Computed values

1. MgB2C2 in Pmmn, no. 59: DFT (r2SCAN) formation enthalpy -0.2 eV per atom
2. Mg16Sn15GeAs16P16 in C2: HSEsol bandgap calculated with spin–orbit coupling (SOC) 1.69 eV, crystallographic density Dx 4.01 g/cm^3, energy relative to competing phases 13 meV atom⁻¹
3. Ba2NF in R-3m: DFT (r2SCAN) hole polaron level above the VBM 0.91 eV, self-trapping energy EST of a hole 0.369 eV
4. ScMgIr2 in P4/mmm, no. 123: DFT (r2SCAN) shear modulus μ 86 GPa, modulus of elasticity 220 GPa